Compound & Space group & Functional & Result \\
\hline
Sr2FeNbO6 & P4/mmm & DFT (PBEsol) & DOS near EF (about ±0.2 eV) 0.268 states/eV per atom; spin polarisation near the Fermi level -35.70 %; maximum atom-resolved spin moment 2.993 μB \\
AgCo & P-6m2 & DFT (PBE) & DOS near EF (about ±0.2 eV) 1.015 states/eV per atom; avg. Fermi velocity vF 3.311 10⁵ m/s; spin polarisation near the Fermi level -70.50 %; maximum atom-resolved spin moment 1.814 μB \\
fluorite-type ScH2 & Fm-3m & DFT (PBEsol) & DOS near EF (about ±0.2 eV) 0.234 states/eV per atom; avg. Fermi velocity vF 5.661 10⁵ m/s \\
NbRuIrCo & Pmmm & DFT (r2SCAN) & DOS near EF (about ±0.2 eV) 0.733 states/eV per atom; avg. Fermi velocity vF 4.423 10⁵ m/s \\